layered hexagonal Al0.67Sc0.33N doped with 16.7 cat% Ga, held flat, epitaxial constraint: wurtzite-phase (0001), biaxial strain +1%, single quasirandom configuration, Al24Sc16Ga8N48 by r2SCAN+rVV10 (remark: not checked against measurements) -> relative energy (wurtzite film = 0) 206.2 meV per formula unit
layered hexagonal GaN doped with 8.33 cat% B, held flat, epitaxial constraint: wurtzite-phase (0001), biaxial strain +1%, single quasirandom configuration, Ga44B4N48 by LDA (remark: not checked against measurements) -> relative energy (wurtzite film = 0) 460.2 meV per formula unit
layered hexagonal Al0.75Sc0.25N doped with 8.33 cat% B, held flat, epitaxial constraint: wurtzite-phase (0001), biaxial strain -2%, single quasirandom configuration, Al32Sc12B4N48 by r2SCAN+rVV10 (remark: not checked against measurements) -> relative energy (wurtzite film = 0) 293.7 meV per formula unit
layered hexagonal Al0.67Sc0.33N doped with 8.33 cat% La, held flat, epitaxial constraint: wurtzite-phase (0001), biaxial strain +1%, single quasirandom configuration, Al28Sc16La4N48 by HSE06 on r2SCAN+rVV10 geometries (remark: not checked against measurements) -> relative energy (wurtzite film = 0) 243.4 meV per formula unit
layered hexagonal (held flat) GaN with Lu on 16.7% of the cation sites, clamped to the wurtzite phase's (0001) plane at -3% biaxial strain, one quasi-random Ga40Lu8N48 cell by HSE06 on r2SCAN+rVV10 geometries (remark: not checked against measurements) -> relative energy (wurtzite film = 0) 555.6 meV per formula unit
layered hexagonal GaN doped with 8.33 cat% Lu, held flat, epitaxial constraint: wurtzite-phase (0001), biaxial strain +2%, single quasirandom configuration, Ga44Lu4N48 by PBEsol (remark: not checked against measurements) -> relative energy (wurtzite film = 0) 396.9 meV per formula unit
layered hexagonal (held flat) GaN with Y on 8.33% of the cation sites, clamped to the wurtzite phase's (0001) plane at 0% biaxial strain, one quasi-random Ga44Y4N48 cell by r2SCAN+rVV10 (remark: not checked against measurements) -> relative energy (wurtzite film = 0) 507.8 meV per formula unit
layered hexagonal (held flat) ZnO, clamped to the wurtzite phase's (0001) plane at +3% biaxial strain by r²SCAN (remark: not checked against measurements) -> relative energy (wurtzite film = 0) 114.9 meV per formula unit
layered hexagonal GaN doped with 41.7 cat% Sc, held flat, epitaxial constraint: wurtzite-phase (0001), biaxial strain -3%, single quasirandom configuration, Ga28Sc20N48 by HSE06 on r2SCAN+rVV10 geometries (remark: not checked against measurements) -> relative energy (wurtzite film = 0) 465.9 meV per formula unit
layered hexagonal GaN doped with 33.3 cat% La, held flat, epitaxial constraint: wurtzite-phase (0001), biaxial strain +3%, single quasirandom configuration, Ga32La16N48 by LDA (remark: not checked against measurements) -> relative energy (wurtzite film = 0) 276.7 meV per formula unit
layered hexagonal ZnO doped with 66.7 cat% Mg, held flat, epitaxial constraint: wurtzite-phase (0001), biaxial strain +2%, single quasirandom configuration, Mg32Zn16O48 by r²SCAN (remark: not checked against measurements) -> relative energy (wurtzite film = 0) 40.1 meV per formula unit
layered hexagonal Al0.67Sc0.33N doped with 16.7 cat% B, held flat, epitaxial constraint: wurtzite-phase (0001), biaxial strain +3%, single quasirandom configuration, Al24Sc16B8N48 by r2SCAN+rVV10 (remark: not checked against measurements) -> relative energy (wurtzite film = 0) 163.7 meV per formula unit
layered hexagonal Al0.67Sc0.33N doped with 16.7 cat% La, held flat, epitaxial constraint: wurtzite-phase (0001), biaxial strain -1%, single quasirandom configuration, Al24Sc16La8N48 by r2SCAN+rVV10 (remark: not checked against measurements) -> relative energy (wurtzite film = 0) 293.9 meV per formula unit
GaN, layered hexagonal structure, planar layers (constrained), film constrained in plane to the (0001) net of the wurtzite phase, equibiaxial strain -1% by r²SCAN (remark: not checked against measurements) -> relative energy (wurtzite film = 0) 628.0 meV per formula unit
layered hexagonal AlN doped with 8.33 cat% Lu, held flat, epitaxial constraint: wurtzite-phase (0001), biaxial strain -2%, single quasirandom configuration, Al44Lu4N48 by r²SCAN (remark: not checked against measurements) -> relative energy (wurtzite film = 0) 569.1 meV per formula unit
layered hexagonal GaN doped with 8.33 cat% La, held flat, epitaxial constraint: wurtzite-phase (0001), biaxial strain -1%, single quasirandom configuration, Ga44La4N48 by PBEsol (remark: not checked against measurements) -> relative energy (wurtzite film = 0) 507.7 meV per formula unit